Calculated properties

| Compound | Space group | Case | Functional | Remark | me* [m0] |
|---|---|---|---|---|---|
| C9H5N | P-1 | at a pressure of 1.5 GPa | AK13 | doubtful | 5.22 |